DFT results

O vacancy near the SiO2/GaN interface, polar faces of GaN, 0.7 Å into the amorphous SiO2 from interface 1, the Ga face, (0001), of GaN against SiO2 by DFT (r2SCAN) (remark: one site in one model; a metastable level in HSE06; the same calculation in HSE06 missed its lab check) → Fermi level position above the GaN VBM where the stable charge state changes between +2 and +1 1.37 eV, Fermi level position above the GaN VBM where the stable charge state changes between +1 and 0 0.98 eV
β-N4Si3 in P63/m, No. 176, manganese incorporated on the silicon sublattice (Mn_Si), charge -2, spin 5/2, about Cs symmetry, nucleus: N with 2 Si at 1.64 Å and 1 Mn at 1.99 Å, 1.99 Å from the atom with the most spin by r2SCAN on HSE06 geometries (remark: in a test radical the isotropic part was over 25% off the all-electron value) → ¹⁴N isotropic hyperfine coupling constant 1.93 MHz, ¹⁴N anisotropic hyperfine constant b (A∥ = a + 2b) 0.49 MHz
gas-phase protolysis Ir(acac)(cod) + HI → Ir(cod)I + Hacac, Hacac: acetylacetone (enol), acac: acetylacetonate, cod: 1,5-cyclooctadiene by ωB97X-D3(BJ) → d(Ir–I) of the new bond in the first product 2.57 Å, BO_Mayer(Ir–I) of the new bond in product 1 0.88, q_Hirshfeld(Ir) in product 1 0.19 e, length of the new hydrogen–oxygen bond in the second reaction product 1.01 Å, Mayer's bond order for the new hydrogen-oxygen bond in the second-listed product 0.86
wurtzite ZnO in P63mc, As on Zn's site, charge +3, no free-carrier scattering, 1e20 defects/cm³, averaged over directions by r2SCAN + T-matrix and Boltzmann transport (remark: this method missed its lab check on dopants that give free carriers) → LTC at 300 K with the defect modelled solely by its mass difference ΔM 47.7 W/m-K
reaction CCCHCHCC* → CHCHCC* + C2* on Si/Ti-terminated C54-TiSi2(131) (axes a < b < c) by RPBE//rev-vdW-DF2 (remark: the saddle has no imaginary mode on a rigid slab; a much lower path may exist; the saddle is mainly another motion than the bond's breaking) → activation energy from the adsorbed reactant 1.74 eV
gaseous LaH, name: lanthanum monohydride by B2GP-PLYP-D3(BJ)//ωB97X-D3(BJ) (remark: not checked against measurements; not a one-electron transition, so may not be a spectrum's first strong band) → IE_v 5.58 eV
zinc-blende InP in F-43m, No. 216, magnesium incorporated on the indium sublattice (Mg_In), with the pure elements as reservoirs by rev-vdW-DF2 with HSE06 band edges (remark: not checked against measurements) → formation energy (E_F = E_g/2) -0.42 eV, equilibrium charge state for a mid-gap Fermi level -1 e
Si2ON2 in Cmc21, interstitial Na, in the growth that favours it most, with chemical potentials relative to the elements of -0.78 eV for Na by r2SCAN with HSE06 band edges (remark: a lower state may be missing; not checked against measurements) → formation energy E_f of the defect with charge +1 for a Fermi level at the top of the valence band -3.16 eV, formation energy (E_F = E_g/2) 0.15 eV
single adsorbed Ru atom at a B step on Ru(0001) with a triangular microfacet and an ordered Mg in every third edge site by DFT (PBEsol) (remark: the adatom is metastable, as it's lower once it enters or rearranges the surface; functionals disagree on its spin; the added element's arrangement is assumed) → total-energy difference, adatom at the base of the step minus adatom on the terrace -0.683 eV
thermal ALD of Ir on Ir(111) using IrH(PF3)4 and N2H4, doses: 10 Pa for 2 s then 100 Pa for 10 s, with 5 s purges by a mean-field microkinetic model on optB88-vdW//rev-vdW-DF2 (worse than guessing on published processes) (remark: this model missed its lab check; no growth of Ir; that may be false, as this functional puts deposition too far uphill) → net Ir GPC at 100 °C 0.0084 atoms/nm², net Ir GPC at 200 °C 0.12 atoms/nm², net Ir GPC at 300 °C 0.095 atoms/nm², net Ir GPC at 400 °C 0.059 atoms/nm²
a-TiO2 (4.1 OH nm⁻²) with adsorbed Mo(CO)5 formed from Mo(CO)6 by release of CO, H2 adsorbed, 1.46 nm² cell by rev-vdW-DF2//r2SCAN+rVV10 (remark: not checked against measurements; one patch of a glass that a learned potential made) → adsorption energy for molecular (undissociated) adsorption, negative if favourable -0.07 eV
RhH(CO)/Rh(111) adsorption system by r2SCAN+rVV10//rev-vdW-DF2 (remark: the same calculation in rev-vdW-DF2 missed its lab check; the slab's lower magnetic state isn't used) → reaction energy to form it from solid rhodium and gaseous CH4, H2O and H2 1.49 eV
ceria (CeO2) in Fm-3m, No. 225, arsenic in an interstitial position (As_i) by r2SCAN with HSE06 band edges (remark: a lower state may be missing; a further charge may be stable) → highest stable charge state 5 e, q_min (lowest stable charge state) 1 e
clean Si(001)-2×1 with a single As atom immediately beneath the site, reaction SiH3CH3(g) → SiH2CH3* + H* (dissociative adsorption) at the two atoms of one dimer (bare Si and bare Si), 2.36 nm² cell by HSE06-D3(BJ)//r2SCAN+rVV10 (remark: r2SCAN+rVV10 missed its lab check on barriers; its electronic state is in doubt) → activation energy with respect to the adsorbed reactant 0.48 eV, apparent activation energy (TS relative to the separated reactants) -0.22 eV, reverse activation energy 2.02 eV, overall kinetic barrier (largest cumulative energy climb between any state and a later one) 0.48 eV
the gas-phase dissociative ionization e⁻ + ZrCl2Br → ZrCl2⁺ + Br + 2 e⁻ by ωB97M-V//ωB97X-D3(BJ) (remark: not checked against measurements) → reaction threshold energy from thermochemistry at 0 K 11.72 eV
the gas-phase ion-pair formation e⁻ + SiMe(NHMe) → SiMe⁻ + NHMe⁺ (rearranged) + e⁻ by B2GP-PLYP-D3(BJ)//ωB97X-D3(BJ) (remark: not checked against measurements) → reaction threshold energy from thermochemistry at 0 K 9.49 eV